When a neutral Hf interstitial in Hf [Fm-3m] (27-atom cell) is calculated with r2SCAN meta-GGA, the electronic DOS in a window of about ±0.4 eV centered on the Fermi energy is 1.187 states/eV per atom. When Zr3Ru2WSi3 [Amm2] is calculated with DFT (PBEsol), the electronic DOS in a window of about ±0.4 eV centered on the Fermi energy is 0.396 states/eV per atom.